First-principles data

## trigonal Al2NP (P3m1)
r2SCAN meta-GGA results
unit cell dimension a: 3.481 Å
c: 11.41 Å
ρ: 2.745 g/cc
nearest-neighbor distance averaged over all atoms: 2.038 Å
shortest bond length from Al to its first coordination sphere: 1.866 Å
longest Al–neighbour distance in the first coordination sphere: 2.358 Å